We ran r2SCAN meta-GGA on a (10-12) slab of trigonal Fe<sub>3</sub>CoSi<sub>4</sub> [P3<sub>1</sub>] and found that its γ<sub>surf</sub> is 2.30 J/m².

We ran r2SCAN meta-GGA on a (0 0 1) slab of tetragonal RbPO<sub>3</sub> [P-42<sub>1</sub>c] and found that its γ<sub>surf</sub> is 0.27 J/m².

We ran DFT (PBEsol) on BaBiSb [P-6m2] and found that its formation energy from the elements is -0.65 eV per atom.

We ran r2SCAN meta-GGA on BaMgZnSb2 [P3m1] and found that its r2SCAN high-frequency relative permittivity is 11.38.

When cubic MnCo<sub>3</sub> [Fm-3m] is calculated with DFT (PBEsol), the electrical resistivity due to phonon scattering at 300 K along the least resistive direction is 10.37 uOhm cm, the average current spin polarisation with electron–phonon scattering alone is 85 %, the absolute value of the average spin polarisation of the phonon-limited current is 85 % and the max. current spin polarization P<sub>max</sub> over all directions (e–ph scattering only) is 85 %.

We ran r2SCAN+rVV10 on the (100) surface of Ba4PdP2 [I-42d] and found that its γ<sub>surf</sub> is 0.66 J/m².

When rhombohedral Na<sub>2</sub>TaWO<sub>6</sub> [R-3] is calculated with DFT (PBEsol), the electrical resistivity due to phonon scattering at 300 K along the least resistive direction is 10.92 uOhm cm, the ρ<sub>max</sub>/ρ<sub>min</sub> over crystal directions is 1.03, the phonon-limited electrical resistivity at 77 K from the Ziman formula is 0.74 uOhm cm, the temperature coefficient of resistivity (TCR) due to electron-phonon scattering at 300 K is 0.497 % per K, the electron mean free time in the Drude model at 300 K is 25.8 fs and the Drude plasma frequency ω<sub>p</sub> from PBEsol is 4.12 eV.

When monoclinic RhVO<sub>4</sub> [P2<sub>1</sub>] (non-spin-polarized) is calculated with r2SCAN+U, the volume is 10.0 Å³ per atom.

We ran HSE06 hybrid DFT on tetragonal AgCuCdSiSe<sub>4</sub> [I-4] and found that its computed VBM–CBM gap is 1.41 eV.

When monoclinic Na<sub>2</sub>ZnSiS<sub>4</sub> [Pc] is calculated with HSE06 hybrid DFT, the computed lowest direct bandgap is 4.48 eV.

When orthorhombic Ta<sub>3</sub>N [Immm] is calculated with rev-vdW-DF2, the volume is 14.7 Å³ per atom.

We ran r2SCAN+rVV10 on trigonal Na<sub>2</sub>SiC<sub>2</sub>O<sub>4</sub>F<sub>6</sub> [P-3m1] and found that its D<sub>calc</sub> is 1.81 g/cm^3 and its cohesive energy per atom is 5.08 eV per atom.

When hexagonal Y<sub>2</sub>ScCu<sub>15</sub> [P6/mmm] is calculated with r2SCAN meta-GGA, the formation energy from the elements is -0.17 eV per atom.

We ran HSE06 hybrid DFT on Ca2As2O7 [Imma] and found that its computed lowest direct bandgap is 3.45 eV, its D<sub>calc</sub> is 4.78 g/cm^3 and its energy above the convex hull of competing phases is 142 meV per atom.

We ran r2SCAN+rVV10 on the (311) surface of Sr2GaGeO6 [Fm-3m] and found that its γ<sub>surf</sub> is 1.30 J/m².

We ran r2SCAN+rVV10 on K3TeSe2Cl [Amm2] and found that its D<sub>calc</sub> is 3.18 g/cm^3, its energy above the convex hull of competing phases is 50 meV per atom and its cohesive energy per atom is 3.01 eV per atom.

When rhombohedral YWN<sub>3</sub> [R3c] is calculated with DD-RSH-CAM with spin-orbit coupling, the computed excess of the smallest direct bandgap over the fundamental bandgap at the DD-RSH-CAM level is 0.08 eV.

We ran a learned potential, harmonic, on a structure that the potential relaxed and DFT didn't on trigonal Al<sub>8</sub>Hf<sub>3</sub>N<sub>12</sub> [P31m] and found that its lowest zone-center optical phonon frequency (MLIP, imaginary shown as negative) is 71 cm-1, its highest zone-centre mode wavenumber from an ML force field neglecting LO/TO splitting is 853 cm-1, its lowest phonon frequency at cell-doubling wavevectors from a machine-learning potential (negative if imaginary) is 42 cm-1, its imaginary soft-mode frequency from an ML potential (most negative value, 0 if none) is 0 cm-1, its upper limit of the phonon spectrum predicted by an ML potential is 907 cm-1 and its average phonon frequency from a machine-learning interatomic potential is 470 cm-1.

We ran r2SCAN meta-GGA on the (01-18) surface of Al3B [R-3m] and found that its γ<sub>surf</sub> is 1.10 J/m².

When Mg3Pb2 [R-3c] is calculated with r2SCAN meta-GGA, the volume is 26.6 Å³ per atom.

When cubic Rb<sub>2</sub>BiTaO<sub>6</sub> [Fm-3m] is calculated with HSE06 hybrid DFT, the computed VBM–CBM gap is 1.96 eV.

We ran r2SCAN+U on orthorhombic TiV<sub>2</sub>O<sub>7</sub> [Pna2<sub>1</sub>] and found that its G is 26 GPa and its Young's modulus E is 64 GPa.

When the (0001) surface of V2Au3N [P-3m1] is calculated with r2SCAN meta-GGA, the E<sub>vac</sub> − E<sub>F</sub> is 5.17 eV.

We ran Boltzmann equation in r2SCAN+rVV10, with Tl's mass set to 114.8 on TlIn3S3 [Pnnm] (temperature: 300, mass of: Tl, mass: 114.8) and found that its off-diagonal share of the phonon thermal conductivity at 300 K from r2SCAN Boltzmann transport with one atomic species assigned a different mass is 10.00 %, its four-phonon scattering fraction for heat-carrying modes at 300 K from the Boltzmann transport equation with r2SCAN and an altered atomic mass for one element is 11.0 %, its Λ<sub>50</sub> at 300 K (phonon BTE, r2SCAN, mass of one element changed) is 34.6 nm, its lattice thermal conductivity along the a axis at 300 K from the Boltzmann transport equation in r2SCAN with the atomic mass of one element changed is 0.79 W/m-K, its b-direction κ<sub>ph</sub> at 300 K from the Peierls–Boltzmann equation at the r²SCAN level, with one element assigned a different atomic mass is 1.19 W/m-K and its κ<sub>L</sub> along c at 300 K (r2SCAN BTE, mass of one atomic species changed) is 2.27 W/m-K.